DFT results

compound, space group, system, theory, average DOS within approximately ±0.2 eV of the Fermi level [states/eV per atom]
NbW4Mo, Amm2, "(010) surface, 4.7 Å film", DFT-HSE06, 0.450
Sc2Au2Zn3, -, "(100) film, about 9 Å thick (on the ordered crystal's own axes)", DFT-HSE06, 0.476